compound & symmetry & case & theory & remark & result \\
\hline
GaN & - & (H$_{\mathrm{i}}$ + P$_{\mathrm{N}}$) complex, charge +1, Cs symmetry, local vibrational mode: the highest of 6 found about its light atoms, mainly a stretch of N-H & r2SCAN & the structure may be metastable in r2SCAN & KE(defect H)/KE(mode) 0.94; modal KE fraction (N neighbour, 1.02 Å from defect H) 0.06; angle between the c axis and the displacement of the defect H atom 16 deg \\
HfO2 & Pca21 & C on O's site next to interstitial H, charge -3, at a 4-fold site of O, C1 symmetry, local vibrational mode: the 2nd highest of 4 & r2SCAN & - & KE(defect H)/KE(mode) 0.96 \\
4H-SiC & P63mc & Ga on Si's site next to interstitial C, 4H polytype, charge -1, Cs symmetry, local vibrational mode: the 2nd highest of 2, in a phonon gap & r2SCAN & - & mode KE fraction on one Si (1.87 Å from defect C) 0.19; E$_{kin}$(atom)/E$_{kin}$(mode) for one C at 1.34 Å from the defect C 0.15; KE(defect C)/KE(mode) 0.13; mode KE fraction on one nearby Si 0.11; mode KE fraction on one Si (1.78 Å from defect C) 0.10 \\
Si & - & (H$_{\mathrm{i}}$ + C$_{\mathrm{i}}$) complex, charge +1, Cs symmetry, local vibrational mode: the 2nd highest of 7, a bend or wag of H across its bond to C & r2SCAN & - & KE(defect H)/KE(mode) 0.94; KE(defect C)/KE(mode) 0.06; displacement angle θ relative to ⟨110⟩ (defect H) 0 deg \\
α-quartz SiO2 & P3221 & C on Si's site next to interstitial K, charge +1, C1 symmetry, local vibrational mode: the highest of 4 & r2SCAN & may depend on the cell's size and k-points; may lie within the host's longitudinal optical band & KE(defect C)/KE(mode) 0.32; proportion of the vibrational mode's kinetic energy carried by an O neighbour 1.36 Å away from the C of the defect (greater share of 2 such neighbours) 0.08; fraction of the mode's kinetic energy on an O atom 1.36 Å from the defect's C (smaller fraction of 2 such atoms) 0.07; mode KE fraction on one nearby O 0.06; angle between the c axis and the displacement of the defect C atom 31 deg \\
α-Al$_2$O$_3$ & - & (Hf$_{\mathrm{Al}}$ + C$_{\mathrm{O}}$) complex, charge +1, C1 symmetry, local vibrational mode: the only one & r2SCAN & may lie within the host's longitudinal optical band & KE(defect C)/KE(mode) 0.65; modal KE fraction (Al neighbour, 1.97 Å from defect C) 0.07; modal KE fraction (Al neighbour, 1.95 Å from defect C) 0.07; mode KE fraction on one nearby O 0.06; angle between the c axis and the displacement of the defect C atom 50 deg \\
MgO & Fm-3m & B on Mg's site next to Na on Mg's site, charge 0, Cs symmetry, local vibrational mode: the 2nd highest of 4 & r2SCAN & - & KE(defect B)/KE(mode) 0.73; modal KE fraction (O neighbour, 1.43 Å from defect B) 0.10; proportion of the vibrational mode's kinetic energy carried by an O neighbour 1.40 Å away from the B of the defect (greater share of 2 such neighbours) 0.07; fraction of the mode's kinetic energy on an O atom 1.40 Å from the defect's B (smaller fraction of 2 such atoms) 0.07; displacement angle θ relative to ⟨111⟩ (defect B) 21 deg \\
bixbyite In$_2$O$_3$ & Ia$\bar{3}$ & (N$_{\mathrm{O}}$ + Ga$_{\mathrm{In}}$) complex, charge -1, C1 symmetry, local vibrational mode: the only one & r2SCAN & - & KE(defect N)/KE(mode) 0.82; displacement angle θ relative to ⟨110⟩ (defect N) 19 deg \\